Fe₉GdY₂ (space group R3m)
functional: GGA-PBEsol
N(E) within ~0.4 eV of EF: 1.102 states/eV per atom
spin polarization around the Fermi energy: -20.64 %
highest spin magnetic moment among all atomic sites: 6.721 Bohr magnetons

As₃In₆PSb₂ (space group P3m1)
functional: PBE+D3(BJ)
N(E) within ~0.4 eV of EF: 0.474 states/eV per atom

Al₈Ti₃W (space group Amm2), neutral Al on the Ti site (site 3 of 3), simulation box of 36 atoms
functional: GGA-PBEsol
N(E) within ~0.4 eV of EF: 0.522 states/eV per atom

Co₃Ni₄Sn₄ (space group P3m1), Fe atom occupying a Ni lattice site (next to 4 Co, 1 Ni and 6 Sn), 6.25% Fe doping
functional: GGA-PBEsol
N(E) within ~0.4 eV of EF: 0.909 states/eV per atom
spin polarization around the Fermi energy: -10.73 %
total spin magnetic moment of the cell: 6.074 Bohr magnetons
highest spin magnetic moment among all atomic sites: 2.691 Bohr magnetons

IrO₄Ti (space group Cmmm)
functional: GGA-PBE
N(E) within ~0.4 eV of EF: 0.368 states/eV per atom

Sn2CGe (space group P3m1)
functional: PW91
N(E) within ~0.4 eV of EF: 0.224 states/eV per atom

shandite-type Ni₃Pb₂Se₂ (space group R3̄m)
functional: GGA-PBEsol
remark: doubtful
N(E) within ~0.4 eV of EF: 0.499 states/eV per atom

TaNb2N3 (space group Amm2)
functional: LDA
N(E) within ~0.4 eV of EF: 0.112 states/eV per atom